DFT results

At the r2SCAN shifted to the HSE06 gap level, Pm6TcO12 (R-3) shows a refractive index at 589 nm (across c) of 2.29 and a refractive index at 589 nm (along c) of 2.23.
At the r2SCAN+rVV10 shifted to the HSE06 gap level, Sc2DyK3Te6 (C2/m, #12) shows a refractive index at 589 nm (perpendicular to the ab plane) of 2.64, a refractive index at 589 nm (along b) of 3.11 and a refractive index at 589 nm (along a) of 3.11.